Simulation summary

At the hybrid DFT (HSE06) level, Au_Si in alpha-quartz SiO2 (lowest-energy configuration for each charge state) (remark: the supercell may bias an open shell's anisotropy; not checked against measurements) shows a lowest eigenvalue of the elastic dipole tensor in charge state +1, with the Fermi level at the VBM (positive for lattice expansion) of -4.3 eV, a middle principal elastic dipole moment at charge +1, Fermi level at VBM (sign convention: positive expands the crystal) of 3.1 eV and a P1 in the +1 charge state for EF = Ev (elastic dipole principal values ordered P1 ≥ P2 ≥ P3, positive for dilatation of the crystal) of 12.2 eV.

According to RPBE//rev-vdW-DF2, CH2CH2CO on the (100) surface of iridium (remark: the same calculation in rev-vdW-DF2 missed its lab check) has a formation energy taking CH4(g), H2O(g) and H2(g) as reference states of 3.46 eV.

According to PBEsol ΔSCF on HSE06 geometries, an N atom (bonded to 1 Ge at 1.89 Å and 3 Ga at 1.91 to 1.98 Å; bonded to the added Ge; 1.6 Å into the GaN from the interface at the Ga face (0001) of GaN) at a Ga dangling bond (backed by three N) with Ge in place of the Ga (charge +1; spin moment 1 μB; 0.7 Å into the GaN from the interface at the Ga face (0001) of GaN) in a stack of SiO2 on the polar faces of GaN (remark: atoms' shifts narrowly missed their lab check; one small model of the interface) has an initial-state contribution to the N 1s core-level shift relative to the same atom without the defect of 1.13 eV and a core-hole screening contribution to the N 1s shift with respect to the same atom in the absence of the defect of -0.19 eV.

According to transition-state theory with Eckart tunneling on PBE0-D3(BJ)//ωB97X-D3(BJ), the gas-phase abstraction W((CH3)3CN)2(N(CH3)2)2 + H → W((CH3)3CN)2(CH3NCH2)(N(CH3)2) + H2 (remark: not checked against measurements) has a log10 k at 100 °C (high-pressure limit, k in cm³ molecule⁻¹ s⁻¹) of -10.8, a log10 k at 200 °C (high-pressure limit, k in cm³ molecule⁻¹ s⁻¹) of -10.7, a log10 k at 300 °C (high-pressure limit, k in cm³ molecule⁻¹ s⁻¹) of -10.6 and a log10 k at 400 °C (high-pressure limit, k in cm³ molecule⁻¹ s⁻¹) of -10.5.

At the harmonic transition-state theory on rev-vdW-DF2 level, the reaction Ru(hfac)2(CO)2* + O* → Ru(CF3C(O)CC(CF3)O)(hfac)(CO)2* + OH* on Ru(0001) precovered with 5.0 O per nm² (1.59 nm² cell, hfac: hexafluoroacetylacetonate) (remark: this method missed its lab check on clean surfaces' barriers; may be too fast, as any rise to the separated fragments isn't counted) shows a log10 k_fwd (s⁻¹ per site, unit coverages) at 200 °C of -6.2, a log10 k_fwd (s⁻¹ per site, unit coverages) at 300 °C of -2.8 and a log10 k_fwd (s⁻¹ per site, unit coverages) at 400 °C of -0.4.

According to DFT (r2SCAN), the Ta_W-N_Se complex in 2H-WSe2 (2H phase, experimental lattice parameters, 0 charge state, Cs symmetry) has a mean N–W distance (defect N to 2 W neighbours) of 1.991 Å and a net μ_spin of 0 μB.

At the rev-vdW-DF2 level, the reaction Si3H8* → SiH3SiH2* + SiH3* on Si-terminated tetragonal WSi2(112) precovered with 12.9 O per nm² (1.24 nm² cell) (remark: not checked against measurements; the surface itself rearranges; it may split as it lands; may include a further rebuilding of the surface) shows a reaction energy at infinite separation of the adsorbed species of 0.12 eV.

At the DD-r2SCAN + one-dimensional multiphonon theory with HSE06 coupling level, Si_Hf in ZrHfO4 (space group Pc) (spin magnetic moments of 1 and 0 μB in charge states -1 and -2, respectively) (remark: a lower electronic state was found; such values missed their lab check badly, and real capture can be far faster) shows a direct MPE electron capture cross section at 300 K (initial charge -1) of 9e-17 cm².

According to HISS, threefold-coordinated Ge (three Ge neighbours) with added NH2, close to the interface of GeO2 on Ge(001) (distance from interface 1 into the Ge: 0.8 Å) (remark: one site in one model; the site was built around H, so may be tight; a lower structure may be missing; not checked against measurements) has a ΔE_rxn for passivation against N2 and H2 molecules at a mid-gap EF of Ge (negative exothermic) of -1.27 eV and a ΔE_pass (from NH3, 1/2 H2 released, EF at Ge midgap, negative if exothermic) of -0.04 eV.

At the PBEsol ΔSCF on r2SCAN+rVV10 geometries level, a surface Pd atom (bonded to 9 Pd, and to C and Mo of the adsorbate; level with the adsorbate-free surface's top heavy atom; one of 2 alike) beside reacted Mo(CO)6 (split into C5MoO5 (on Pd) and CO (on Pd)) on bare Pd(111) surface (surface coverage 0.95 nm⁻²) (remark: its lab check passed, but had no case like this; other products may be lower) shows a Pd 3d5/2 binding energy (referenced to the Fermi level, calibrated to one measured line) of 335.55 eV and a Pd 3d5/2 core-level shift with respect to the substrate line of 0.46 eV.

At the hybrid DFT (HSE06) level, H_i near Al2O3/As-terminated GaAs(001) (Al2O3/GaAs(001) interface 2, lower As-terminated GaAs face, 1.0 Å away on the GaAs side, coordinated by 1 As (q = +1) or 1 As (q = -1)) (remark: one site in one model; this method missed its lab check) shows an A_iso(75As) of the atom with the highest spin population, q = 0 of 303.9 MHz.

According to DFT-PBEsol, in-plane diffusion of P in the Σ3 (112)/[1-10] symmetric tilt GB of BCC Mo (remark: the same calculation in r2SCAN missed its lab check) has an energy of substitutional P above the most favourable P configuration there of 0.00 eV, an energy difference between the substitutional P–vacancy pair on Mo sites and the most stable state of P there of 2.42 eV and an energy penalty for P as an interstitial or interstitialcy relative to its most stable state there of 2.05 eV.

At the hybrid DFT (HSE06) level, an As dangling bond (backed by one Al, one Ga and one In) with added NH2 near the interface of Al2O3 on As-terminated In0.5Ga0.5As(001) (in In0.5Ga0.5As, 0.8 Å from the lower As-terminated In0.5Ga0.5As(001)/Al2O3 interface (no. 2)) (remark: one site in one model; the site was built around H, so may be tight; a lower structure may be missing; the passivant also bonds to other atoms; not checked against measurements) shows an E_bind (> 0 for bound) with respect to free NH2•, EF at CBM(In0.5Ga0.5As) of 2.66 eV.

According to hybrid DFT (HSE06), the H_i-Mg_Hf complex in ferroelectric orthorhombic HfO2 (charge 0, spin 1/2, about C1 symmetry, nucleus: O with 2 Hf at 2.00 to 2.09 Å and 1 Mg at 2.13 Å, 2.64 Å from the atom with the most spin) (remark: this charge is never the stable one; the electron may be partly the host's own) has a ¹⁷O hyperfine coupling (Axx + Ayy + Azz)/3 of -8.53 MHz, an A_dip(¹⁷O) (A∥ = A_iso + 2A_dip) of -7.92 MHz, a nuclear quadrupole coupling constant of ¹⁷O of -1.08 MHz, a nuclear quadrupole coupling asymmetry η of 0.78, an integrated spin magnetization in the atom's Voronoi volume of 0.044 electrons and an atomic s spin population ρs (PAW sphere) of 0.001 electrons.

According to B3LYP-D4/C-PCM, the second intermediate for Si-N bond breaking in Si3N4 wet etching by aqueous H3PO4 (cluster model SiF3-N(SiH3)2) (6 further explicit waters, etchant at 1 mol/L, associative path; at this point: adduct) has a Si–N_LG distance (LG: leaving group) of 1.953 Å, an internuclear separation R(Si–O) of the new bond of 1.657 Å and an entering group–reaction centre–leaving group bond angle of 88 deg.

At the HSE06 on r2SCAN geometries level, a Zn atom (neighbours O at 1.95, 1.96, 2.03 and 2.46 Å; nearest metal Zn at 3.01 Å; 2.07 Å from the defect) at an O vacancy with one H 3.0 Å away (charge 0; as H on metal; the missing O was bonded to 2 Ga and 2 Zn; the metals nearest to the vacant site are Ga at 1.9 Å, Zn at 2.1 Å, Ga at 2.1 Å, Zn at 3.2 Å and Ga at 3.2 Å) in amorphous Ga-Zn oxide (Ga:Zn = 2:1) (remark: a learned potential made the glass; this form is never the stable one in HSE06) shows a s contribution to the local spin moment in the PAW sphere of 0.012 electrons, a p-orbital spin population in the atom's PAW sphere of 0.012 electrons and a d-orbital spin population in the atom's PAW sphere of 0.005 electrons.

At the PBEsol on r2SCAN geometries level, In_N in tetragonal Nb4N3 (space group I4/mmm) (lowest-energy inequivalent site) (remark: not checked against measurements) shows a defect formation energy of dissolved In, chemical potentials set by bulk In and N2 of 10.12 eV.

According to LAK ΔSCF on r2SCAN geometries, a Ga atom (with a share of the trapped electrons; neighbours O at 1.89 and 1.95 Å; H at 1.62 Å; nearest metal In at 2.61 Å; 1.59 Å from the defect) at an O vacancy with one H 2.6 Å away (charge -1; as H on metal; the missing O was bonded to 1 In, 1 Ga and 1 Zn; the metals nearest to the vacant site are In at 1.5 Å, Ga at 1.6 Å, Ga at 2.6 Å, Ga at 3.5 Å and Ga at 3.6 Å) in amorphous InGaZnO4 (remark: not checked against measurements; a learned potential made the glass; the structure isn't a minimum in HSE06; metals trap two of the electrons, and in HSE06 such forms are almost never as stable as charge +1; without the cell's charged background, about 0.2 eV higher per unit of positive charge) has a Ga 2p BE shift vs. mean Ga BE of the defect-free film of -0.62 eV.

According to HSE06 on r2SCAN geometries, an O atom (bonded to 1 In and 2 Ga; 2.99 Å from the defect) at interstitial H (charge -1; as a hydroxyl; nearest metals Ga at 2.3 Å, Ga at 2.5 Å, In at 2.5 Å, Ga at 2.9 Å and In at 3.0 Å) in amorphous InGaO_x (In/Ga = 1/2) (remark: such values missed their lab check; a learned potential made the glass; metals trap two of the electrons, and in HSE06 such forms are almost never as stable as charge +1; includes a lasting rearrangement of the glass) has a NQCC C_Q for ¹⁷O of 5.23 MHz.

According to DFT (LDA), a 5-layer stack of InSe in AbbA BccB AbbA BccB CaaC stacking (sites labeled bottom to top, uppercase for anions and lowercase for cations) (remark: not checked against measurements) has an avg. ESP at layer 2 atoms minus avg. ESP at layer 1 atoms (bottom-up numbering) of 4.3 mV, an avg. ESP at layer 3 atoms minus avg. ESP at layer 2 atoms (bottom-up numbering) of 23.2 mV, an avg. ESP at layer 4 atoms minus avg. ESP at layer 3 atoms (bottom-up numbering) of -16.6 mV and an avg. ESP at layer 5 atoms minus avg. ESP at layer 4 atoms (bottom-up numbering) of -34.5 mV.

According to DFT (r2SCAN), Si migration by the vacancy mechanism in NiAl (space group Pm-3m) (starting from Si on Ni's site and a vacancy of Ni, whose lowest pair has Si moved to Al's site, rich limits set by the pure elements or spontaneous vacancies, ignoring other compounds) (remark: this method missed its lab check; an upper bound; diffusion in real samples may be far faster) has an activation energy for diffusion including vacancy formation in the nickel-rich limit of 3.03 eV and an activation energy for diffusion including vacancy formation in the aluminum-rich limit of 1.97 eV.

At the DFT (r2SCAN) level, Sb migration by the vacancy mechanism in TiAl3 (space group I4/mmm) (on Al's site, paired with a vacancy of Al) (remark: not checked against measurements) shows a solute–vacancy binding energy (positive = attractive) of 0.42 eV.

At the HSE06 on r2SCAN geometries level, an additional cobalt atom in the amorphous La2Hf2O7 matrix (in charge state 0, mean value across supercells) (remark: not checked against measurements; a learned potential made the glass) shows a barrier to diffuse 10 Å from its lowest-energy site of 1.54 eV.

At the RPBE//rev-vdW-DF2 level, the reaction Si2H6* → SiH3SiH2* + H* on Ru/Si-terminated CsCl-type RuSi(110) precovered with 14.4 Si per nm² (0.97 nm² cell) (remark: it binds differently on the clean surface) shows a change in apparent activation energy relative to the clean surface, both measured from the gas phase of 2.23 eV.